First-principles data

compound	system	method	remark	result
SiCl₄/Si-terminated Mo₃Si(110) with an N precoverage of 11.8 nm⁻²	surface cell area 1.35 nm²	rev-vdW-DF2	this method missed its lab check on clean surfaces; the surface itself rearranges; the layer rearranges into a lower form than its reference; may include a further rebuilding of the surface	adsorption energy E_ads (negative = bound) -0.50 eV; E_ads − E_ads(clean surface), positive if weaker -0.07 eV
Mo(N(CH3)2)4 adsorbed on Mo(110) precovered with 5.7 CH3 per nm²	1.75 nm² cell	r2SCAN+rVV10//rev-vdW-DF2	the same calculation in rev-vdW-DF2 missed its lab check on clean surfaces	adsorption energy E_ads (negative = bound) -0.80 eV
C₂H₄ adsorbate on a clean In₀.₅Ga₀.₅As(110) substrate	intact molecule, surface coverage 0.69 nm^-2	r2SCAN+rVV10	this method missed its lab check; the alloy is an ordered stand-in	adsorption energy (negative if bound) -0.57 eV
CH₃CH₂I* on CH₂CHCH₂-precovered Ru(0001), 2.9 CH₂CHCH₂ nm⁻²	surface cell area 1.02 nm²	optB88-vdW//rev-vdW-DF2	the same calculation in rev-vdW-DF2 missed its lab check on clean surfaces	adsorption energy E_ads (negative = bound) -1.19 eV; E_ads − E_ads(clean surface), positive if weaker 0.21 eV
N₂H₄/monoclinic HfO₂(001) adsorption system, bare surface	intact molecule, surface coverage 0.95 nm^-2	RPBE-D3//r2SCAN+rVV10	the surface is metastable, as it has a lower form	adsorption energy (negative if bound) -1.66 eV
SiH₄ adsorbed on Si-terminated tetragonal MoSi₂(112) precovered with 4.0 PF₃ per nm²	surface cell area 1.24 nm²	RPBE//rev-vdW-DF2	the same calculation in rev-vdW-DF2 missed its lab check on clean surfaces; the surface itself rearranges; the layer rearranges into a lower form than its reference; an adsorbed state may be short-lived; the layer has a lower arrangement that the search missed; the search may have missed a lower arrangement of the layer	adsorption energy E_ads (negative = bound) 0.10 eV; E_ads − E_ads(clean surface), positive if weaker -0.01 eV
Ni(acac)2 adsorbed on Al-terminated NiAl(100)	acac: acetylacetonate	optB88-vdW//rev-vdW-DF2	the same calculation in rev-vdW-DF2 missed its lab check	adsorption energy E_ads (negative = bound) -6.88 eV; formation energy referenced to solid Ni and gas-phase CH₄, H₂O and H₂ 3.91 eV
Si₂H₆* on Si-terminated NbSi₂(101̄2) precovered by N(CH₃)₂* at 3.9 nm⁻²	surface cell area 1.53 nm²	RPBE//rev-vdW-DF2	the same calculation in rev-vdW-DF2 missed its lab check on clean surfaces; the layer rearranges into a higher form than its reference, and a lower one may exist; an adsorbed state may be short-lived	adsorption energy E_ads (negative = bound) 1.01 eV